Calculated properties

MS2 predicts that Pb2IrCoNb2 [P-4m2] has an enthalpy of mixing ΔH_mix from the F-43m end members NbIrPb and NbCoPb of 14.00 meV atom⁻¹.